Computed values

compound  system  functional  remark  areal density of Ga(film)–Co(electrode) contacts [per nm²]  minimum Ga(film)–Co(electrode) interatomic distance d_min [Å]  average Ga–Co contact length (Ga in the film, Co in the electrode) [Å]  areal density of Sc(film)–Co(electrode) contacts [per nm²]  minimum Sc(film)–Co(electrode) interatomic distance d_min [Å]  average Sc–Co contact length (Sc in the film, Co in the electrode) [Å]
a shorted capacitor of wurtzite Ga0.67Sc0.33N (0001) between CoAl(110) electrodes  8 cation planes thick, ordered alloy with zigzag chains of the rarer cation, CsCl-type CoAl strained to fit the film, abrupt single-domain model, at the interface that the polarization points toward  r²SCAN+rVV10  not checked against measurements; the electrode is strained by up to 6.6%  7.0  2.45  2.64  3.5  2.61  2.82